Simulation summary

BPSG oxide with atomic ratios B/Si = 3/14 and P/Si = 2/14 (simulation cell Si₂₈B₆P₄O₇₅), reaction Si-O + NH3 → Si-NH2 + H-O of one molecule with one Si-O bond, at one 1.66 Å bond picked for a low transition state, with the attacked Si bonded to 4 O, and the leaving O to 1 P and 1 Si at an angle of 123° to the bond
functional: PBE0-D3(BJ) on r²SCAN+rVV10 geometries
remark: barely checked against measurements; the glass is a bond-switching model; other bonds change too; probably about 0.2 eV too low, to judge by coupled cluster on molecules
ΔE‡ relative to the molecule's lowest minimum beside the bond: 0.80 eV

reaction Al(Me-amd)Cl* → AlCl* + Me-amd* on Al-terminated θ-CuAl2(001), Me-amd: N,N'-dimethylacetamidinate
functional: harmonic transition-state theory on r²SCAN+rVV10//rev-vdW-DF2
remark: the same calculation in rev-vdW-DF2 missed its lab check on barriers; the saddle has no imaginary mode on a rigid slab
log10 k_fwd (s⁻¹) at 200 °C: 7.6
log10 k_fwd (s⁻¹) at 300 °C: 8.8
log10 k_fwd (s⁻¹) at 400 °C: 9.6
log10 of the reverse rate coefficient in s⁻¹ per surface site at 300 °C, for unit coverages of the reacting species: 11.6

gas-phase reaction [BCl3]2 → 2 BCl3
functional: PBE0-D3(BJ)
remark: not checked against measurements; the dimer is a loose pair
dissociation enthalpy ΔH at 298 K: 8.1 kJ/mol
ΔS of reaction at T = 298 K and p = 1 bar: 125 J/(mol K)

O vacancy–SH complex near the amorphous SiO₂/amorphous InGaZnO₄ interface (model 2), 0.5 Å into the amorphous InGaZnO4 from interface 1
functional: HSE06
remark: one site in one model; includes a wider rearrangement of the stack; the passivant doesn't stay bonded at the defect; not checked against measurements
SH-radical binding energy (bound if >0), q = +1 before and after binding: 4.46 eV

Cl–Kr pair (neutral atoms, isolated), lowest electronic state found, classical scattering by the repulsive part of the potential, Kr striking Cl at rest, by laboratory energy
functional: scalar-relativistic r²SCAN
remark: not checked against measurements
Sn(E = 336 eV): 576 eV Å²
Sn(E = 1009 eV): 1010 eV Å²
Sn(E = 3364 eV): 1600 eV Å²
Sn(E = 10092 eV): 2290 eV Å²

dissociative electron attachment to gas-phase CHF=CF giving F⁻ + CHFC, parent molecule: 1,2-difluorovinyl radical
functional: B2GP-PLYP-D3(BJ)//ωB97X-D3(BJ)
remark: not checked against measurements
0 K thermochemical threshold energy: 1.01 eV

aqueous cleavage of the Si-H bond of SiH(SiH3)2-H (a cluster model of silicon) by acid hydrolysis with H3O⁺, 3 further explicit waters, etchant at 1 mol/L, direct path with no adduct
functional: ωB97M-V/C-PCM//B3LYP-D4
remark: this method missed its lab check; probably too high, as the hydronium must stay beside the bond
activation free energy at 25 °C (largest rise from the reactants or any earlier minimum): 138.7 kJ/mol
log10(k_Eyring/s⁻¹) per bond at 25 °C with 1 mol/L etchant: -11.5

Co (single atom) / free-standing pristine 1L GaS
functional: rev-vdW-DF2 on r²SCAN+rVV10 geometries
remark: the same calculation in r2SCAN+rVV10 missed its lab check
Eb at the lowest-energy site, relative to the free atom (positive = bound): 3.74 eV
ETS (through-sheet penetration, free atom = 0): -1.93 eV